Calculated properties

When SrAu2SiTe4 (I222) is calculated with r²SCAN+rVV10, the m*_h,∥c is 0.21 m₀, the effective mass of holes in the b direction is 0.39 m₀ and the m_h* along a is 2.0 m₀. We ran r²SCAN+rVV10 on triclinic Ba4Ge2Te5Se3 (P1) and found that its average net Bader charge per Ba atom is 1.45 e, its average net Bader charge per Ge atom is 0.66 e, its average net Bader charge per Te atom is -0.83 e and its average net Bader charge per Se atom is -0.99 e. We ran DFT-r2SCAN on NaPt3B (P6/mmm) and found that its free-carrier plasma energy without interband screening is 5.44 eV, its lowest of the three principal unscreened plasma energies is 5.21 eV, its lowest volume plasmon energy E_p is 16.75 eV, its plasmonic figure of merit −ε′/ε″ at 633 nm is 0.53, its fraction of incident sunlight absorbed by an opaque specimen is 35 % and its visible transmittance T_vis at a film thickness of 10 nm is 26 %. When monoclinic RbCoRuCl6 (C2) is calculated with r²SCAN+U+rVV10, the m_e* is 33.00 m₀.